Simulation summary

Substitutional Au on the Pd site (12-fold site) in As2Pd7Zr [Fmmm, No. 69] (1 in 21) was studied in MVS, where its N(E) within ~0.4 eV of EF equals 0.438 states/eV per atom.
Within PBEsol, the neutral Cu vacancy in CaCu2Ga2Sc [P-3m1, No. 164] (36-atom cell, from the pure elements) is found to have a formation energy E_f of 1.38 eV.